Simulation summary

Cd<sub>3</sub>CaRb<sub>4</sub>Cl<sub>12</sub> (Im-3m) was studied in SevenNet-l3i5+D3(BJ) (machine-learned potential) (remark: doubtful: the cell and its end members may not have kept one structure), where its mixing energy relative to RbCaCl<sub>3</sub> and RbCdCl<sub>3</sub> in the Pm-3m structure equals 1.762 meV/atom.